Cl in the Mo Σ17 (530)[001] symmetric tilt GB (bcc) (0.87 nm² per solute atom) was studied in r2SCAN (remark: only its sign was checked against measurements), where its Rice-Wang change in the work of separation per solute atom (negative if embrittling) (solute at its most stable site on either fracture surface) equals -4.45 eV and its change in the work of separation per area (solute at its most stable site on either fracture surface) equals -0.82 J/m².
A freestanding [100]-oriented nanowire, 0.95 nm in diameter, of cubic RuAl (ruthenium aluminide) in Pm-3m (16-atom Al8Ru8 repeat unit) was studied in RPBE on rescaled r2SCAN geometries (remark: not checked against measurements), where its excess energy over the bulk crystal (0 K) equals 0.835 eV/atom and its excess energy per nominal surface area (0 K) equals 2.34 J/m².
Within optB88-vdW//rev-vdW-DF2, the H-transfer step from adsorbed CH3NC(CH3)NCH to the Rh(111) surface, CH3NC(CH3)NCH* → CH3NC(CH3)NC* + H* (remark: not checked against measurements) is found to have a reaction energy (each species adsorbed separately) of -0.20 eV.
oxygen vacancy with incorporated nitrogen near the interface between amorphous SiO2 and the amorphous InGaZnO4 beneath it (in the amorphous InGaZnO4, 1.3 Å away from interface 1) was studied in r2SCAN (remark: one site in one model; a metastable level in HSE06; the glass itself may hold the carrier; the same calculation in HSE06 missed its lab check), where its transition level above valence band of amorphous InGaZnO4 (+1/0) equals 0.33 eV.
The reaction HfCpCl3 → Hf(C5H5)Cl2* + Cl* (HfCpCl3 = trichloro(cyclopentadienyl)hafnium) at a full inhibitor layer of acetylacetone (enol) (bound by Hacac → C5H7O2* + ½ H2; 2.7 per nm²), less one molecule per cell, on bare (110) face of tungsten (simulation cell cross-section 1.48 nm²) was studied in rev-vdW-DF2//r2SCAN+rVV10 (remark: not checked against measurements), where its transition-state energy (relative to the separated reactants) equals -1.84 eV, its activation barrier (from the adsorbed state) equals 0.34 eV and its reaction energy (from the separated reactants to the adsorbed products) equals -2.00 eV.
amorphous HfO2 with 6.7 OH/nm² after adsorption of 6.7 HCl/nm² (1.20 nm^2 surface supercell) was studied in r2SCAN+rVV10 (remark: a rebuilt layer, which a real surface needn't reach; one patch of a glass that a learned potential made), where its mean Bader charge before the modification (lifted surface O bonded to 1 H of the added atoms) equals -1.29 e and its mean Bader charge after the modification (lifted surface O bonded to 1 H of the added atoms) equals -1.20 e.
Within rev-vdW-DF2, AlBr on Al/Sc-terminated Al3Sc(111) is found to have a zero-point energy change on adsorption of 0.04 eV, a net Bader charge on the adsorbate of -0.18 e, a work function change on adsorption (one adsorbate per 1.16 nm²) of 0.48 eV and a highest harmonic wavenumber of the adsorbate of 433 cm-1.
Within LAK on r2SCAN geometries, an O atom (neighbours Ga at 1.82 Å (which has 3 O), Zn at 1.88 Å (4 O), Zn at 1.94 Å (4 O); 2.67 Å from the defect) at an O vacancy (charge +1; the missing O was bonded to 3 Ga; nearest metals Ga at 1.8 Å, Ga at 2.0 Å, Ga at 2.2 Å, Zn at 2.9 Å and Ga at 2.9 Å) in amorphous 1:4:1 indium-gallium-zinc oxide (remark: not checked against measurements; a learned potential made the glass; it may ionize in a larger cell; this form is never the stable one in HSE06) is found to have an isotropic ¹⁷O hyperfine coupling of -64.2 MHz, a principal ¹⁷O hyperfine value (smallest in size) of -49.3 MHz, a principal ¹⁷O hyperfine value (middle in size) of -49.6 MHz and a principal ¹⁷O hyperfine value (largest in size) of -93.7 MHz.
Within r2SCAN, cation-codoped polar orthorhombic Hf0.5Zr0.5O2 containing Ge (3.12% of cation sites) and Ti (3.12% of cation sites) (mechanically free, single Hf15Zr15GeTiO64 SQS, monodomain, long axis as 1, polarization as 3, sign of P taken from the fluorite reference) (remark: not checked against measurements) is found to have a piezoelectric constant d33 of -2.1 pm/V, a piezoelectric constant d31 of -9.1 pm/V, a piezoelectric constant d32 of -2.2 pm/V, a piezoelectric constant d15 of -8.1 pm/V, a piezoelectric constant d24 of 10.1 pm/V and a piezoelectric constant d33,f of a clamped film (along c) of -4.61 pm/V.
Within r2SCAN+rVV10, isolated Sn adatom on an unsupported SnO monolayer (remark: not checked against measurements) is found to have a binding energy of the free neutral atom to the sheet (positive if bound) of 1.48 eV.
Within DD-PBE0 on HSE06 geometries, a defect pair of a missing Zn atom and Mg replacing Zn in zincite (zinc oxide) (charge +1, spin 3/2, about Cs symmetry, nucleus: Zn with 4 O at 1.94 to 2.00 Å, 2.0 Å from the atom with the most spin, mean of 2 alike, the higher in isotropic coupling's size of 2 such) (remark: the isotropic part lacks core polarization) is found to have an isotropic ⁶⁷Zn hyperfine coupling a of -6.37 MHz and an axial ⁶⁷Zn hyperfine coupling b (A∥ = a + 2b) of -0.64 MHz.
Within scalar-relativistic MP2, a neutral Ti atom interacting with a neutral Rb atom in vacuum (ΔE = E_pair − ΣE_atom, lowest electronic state identified) (remark: not checked against measurements) is found to have an interaction energy (1.5 Å apart) of 19.00 eV, an interaction energy (1.6 Å apart) of 13.18 eV, an interaction energy (1.8 Å apart) of 6.393 eV and an interaction energy (2 Å apart) of 3.335 eV.
acid hydrolysis of the Si–N bond in the silicon nitride cluster model Si(NH2)(OH)2-NHSiH3 by H3O⁺ in aqueous solution (microsolvated by 3 extra waters, 1 mol/L etchant, associative route) was studied in DLPNO-CCSD(T)/CBS//B3LYP-D4 plus ωB97M-V/SMD solvation (remark: this method missed its lab check; ωB97M-V's Si-N barriers are far below those from measured etch rates), where its Gibbs energy barrier at 25 °C (largest rise from the reactants or any minimum reached first) equals 24.3 kJ/mol and its log10 of the Eyring rate per bond in s⁻¹ (25 °C, 1 mol/L of etchant) equals 8.5.
Hf replacing Mo in α-molybdenum ditelluride was studied in r2SCAN+rVV10 with HSE06 band edges (remark: spin-orbit coupling matters here, and is left out; less sure for a partly filled d or f shell), where its transition level above valence band (0/-1) equals 0.41 eV, its transition level below conduction band (0/-1) equals 0.78 eV, its transition level above valence band (-1/-2) equals 0.70 eV and its transition level below conduction band (-1/-2) equals 0.49 eV.
The reaction O-H* + SiMe2(NMe2)2 → O-SiMe2(NMe2)* + HNMe2 (SiMe2(NMe2)2 = bis(dimethylamino)dimethylsilane) on Cu2O(100) with 5.6 bridging OH per 100 Å² (model for the native oxide on copper) (supercell area 1.43 nm², p_gas = 10 Pa) was studied in transition-state theory on r2SCAN+rVV10 (remark: this method missed its lab check on sticking probabilities), where its Arrhenius activation energy of the reaction from the adsorbed state (250 °C) equals 0.87 eV, its log10 of the prefactor of the reaction from the adsorbed state in s⁻¹ (250 °C) equals 12.2, its log10 of the rate constant of the reaction from the adsorbed state in s⁻¹ (250 °C) equals 3.8, its log10 of the reverse rate constant in s⁻¹ (250 °C) equals -3.5 and its log10 of the reaction probability per collision (250 °C) equals -6.2.
Within ωB97M-V//ωB97X-D3(BJ), the gas-phase dissociative electron attachment e⁻ + Ge(NMe2)3 → Ge(NMe2)2 + NMe2⁻ (remark: not checked against measurements) is found to have a thermochemical threshold energy at 0 K of 0.53 eV.
Within ωB97X-D3(BJ), gaseous BiI3⁺ (doublet, rearranged, cation of: bismuth triiodide) is found to have a shortest Bi-I distance of 2.672 Å.
An O vacancy (charge +1; the missing O was bonded to 3 In and 1 Ga; nearest metals In at 1.9 Å, In at 2.0 Å, Ga at 2.4 Å, In at 2.8 Å and Zn at 3.3 Å) in amorphous 2:1:1 indium-gallium-zinc oxide was studied in HSE06 on r2SCAN geometries (remark: not checked against measurements; a learned potential made the glass; it may ionize in a larger cell; this form is never the stable one in HSE06), where its standard deviation of the whole ESR pattern from In, Ga and H hyperfine splittings equals 443.8 mT, its standard deviation of the whole ESR pattern from In, Ga and H hyperfine splittings (without the nucleus that adds most) equals 38.5 mT and its participation ratio of the spin (as a share of a cell of about 170 atoms) equals 0.037.
The etch step (*O)3SiBr + H2O(g) → (*O)3Si(OH) + HBr(g) (H2O replacing Br) on (101) surface of α-cristobalite SiO2 with a single-silanol density of 4.9 nm⁻² (supercell cross-section 1.63 nm²) was studied in RPBE//r2SCAN+rVV10 (remark: r2SCAN+rVV10 missed its lab check on barriers; a higher saddle may lie on the way), where its activation barrier (from the adsorbed state) equals 1.20 eV, its transition-state energy (relative to the separated reactants) equals 0.90 eV and its reverse barrier (from the adsorbed products) equals 1.20 eV.
the gas-phase dissociation Sr(OH) → Sr + OH was studied in ωB97M-V//ωB97X-D3(BJ) (remark: not checked against measurements), where its bond dissociation energy at 0 K equals 3.93 eV.
Within transition-state theory on optB88-vdW//r2SCAN+rVV10, bis(ethylcyclopentadienyl)ruthenium adsorbed on a full inhibitor layer of N,N-dimethylaniline (bound by PhNMe2 → C8H10N* + ½ H2; 1.9 per nm²), less one molecule per cell, on bare Ru(0001) (1.57 nm² cell) (remark: not checked against measurements; with estimated vibrations) is found to have a Arrhenius activation energy of molecular desorption (250 °C) of 1.01 eV, a log10 of the rate constant of molecular desorption in s⁻¹ (150 °C) of 6.2, a log10 of the rate constant of molecular desorption in s⁻¹ (250 °C) of 8.5 and a log10 of the rate constant of molecular desorption in s⁻¹ (350 °C) of 10.1.
V_O near the Si4O5N2/Si(001) interface (within a-Si4O5N2, 4.3 Å beyond interface 1, first shell of 2 Si) was studied in HSE06 (remark: one site in one model; one charge is only metastable; this method missed its lab check; includes rebonding), where its mass-weighted displacement ΔQ between the charge states (+1/0) equals 10.1 amu^½ Å.
A defect pair of an interstitial H atom and P replacing Si in 4H-silicon carbide in P63mc (4H polytype, charge +1, spin 1/2, on the hexagonal site of Si, about C3v symmetry, nucleus: P with 1 H at 1.75 Å and 3 C at 1.77 Å, part of the defect and with the most spin) was studied in DD-PBE0 on HSE06 geometries (remark: this charge is never the stable one), where its net spin on the atom (in its Voronoi cell) equals 0.392 electrons.
The etch step *Ir + *OH + HBr(g) → *Ir-Br + H2O(g) (HBr turning OH into H2O; once the site has reacted with 1 HBr) on Ir(111), with a quarter layer of O in fcc hollows (2×2) (1.02 nm^2 surface supercell) was studied in RPBE//r2SCAN+rVV10 (remark: not checked against measurements; no saddle was found; the barrier from the intact adsorbed state is unknown; the reference surface relaxed to a lower form), where its overall barrier (largest rise from any state to a later one, desorption included) equals 0.04 eV.
Within harmonic transition-state theory on rev-vdW-DF2, CNH* dissociation into NH* and C* on the Co/Si-terminated CoSi(100) surface (remark: this method missed its lab check on barriers) is found to have a log10 of the forward rate constant in s⁻¹ (200 °C) of -8.7, a log10 of the forward rate constant in s⁻¹ (300 °C) of -5.3 and a log10 of the forward rate constant in s⁻¹ (400 °C) of -2.9.
Within r2SCAN+rVV10, a gain peak (mostly the C-H stretch of CH2 bonded to C and N; the higher in wavenumber of 2 such) in the infrared difference spectrum (after less before, reacting groups only, field normal to the surface, 20 cm-1 line width) of the step N-H* + Hf(NEtMe)4 → N-Hf(NEtMe)3* + HNEtMe on (NH2 + H)/AlN(10-10) at full coverage (one NH2 atop each surface Al, one H atop each surface N) (supercell cross-section 0.9 nm²) (remark: not checked against measurements; noisy force constants; the product may have lower forms) is found to have an infrared intensity gained (per cell, as that of one line of the same height) of 19 km/mol.
The etch step (*N)2(*NH)SiF + HF(g) → (*N)(*NH)SiF2 + *NH (HF breaking the Si-N back bond (to *N)) on β-Si3N4(0001) with 6.0 OH and 6.0 NH per nm² (1.50 nm² cell) was studied in r2SCAN+rVV10 (remark: the surface is metastable, as it has a lower form; charges from the smooth valence density), where its total Bader charge of the atoms that came from the gas (with the products adsorbed) equals -0.41 e.
Within r2SCAN+rVV10, the reaction La-O + H2O → La-OH + H-O of one molecule with one La-O bond in a-LaAlO3 (attack on the La of one LaO6 unit, at a 2.22 Å bond selected for a low-lying TS and product, leaving O shared by 3 La at 118° and 127° to that bond) (remark: a learned potential made the glass; the molecule falls apart with no barrier; the attacked bond doesn't fully break) is found to have a theoretical gap of the cell at Γ (in the product) of 4.31 eV.
the gas-phase reaction Ir(acnac)3 → Ir(acnac)2 + acnac (acnac: 4-methylamino-3-penten-2-onato) was studied in PBE0-D3(BJ) (remark: not checked against measurements), where its bond dissociation enthalpy at 298 K equals 305.6 kJ/mol and its reaction entropy at 298 K and 1 bar equals 239 J/(mol K).
the formation of CH3CCH3* and an adsorbed oxygen atom from CH3C(CH3)O* on silicon-terminated C49-type TiSi2(021) (Miller indices for a < c < b) was studied in r2SCAN+rVV10//rev-vdW-DF2 (remark: the same calculation in rev-vdW-DF2 missed its lab check; the surface itself rearranges), where its activation barrier from the adsorbed reactant equals 0.52 eV.
Within ωB97M-V/SMD//B3LYP-D4, the first transition state in the aqueous cleavage of the Si-N bond of Si(OSiH3)3-NHSiH3 (a cluster model of silicon oxynitride) by HF (3 further explicit waters, etchant at 1 mol/L, associative path; at this point: Si-F forms and H transfer) is found to have a Si-N Wiberg bond order (bond to the leaving group) of 0.75, an intrinsic atomic orbital charge on the central Si of 1.85 e, an intrinsic atomic orbital charge on the leaving N of -1.17 e and a Si-F Wiberg bond order (forming bond) of 0.22.
Within r2SCAN+rVV10 on rescaled r2SCAN geometries, Cl bound to the Al vacancy in cubic RhAl (rhodium aluminide) in Pm-3m (remark: not checked against measurements; the small cell strains the interstitial, raising its energy) is found to have a log10 of the vacancies per host atom needed to trap half of the Cl (100 °C) of -61.4, a log10 of the vacancies per host atom needed to trap half of the Cl (400 °C) of -34.1 and a log10 of the vacancies per host atom needed to trap half of the Cl (800 °C) of -21.5.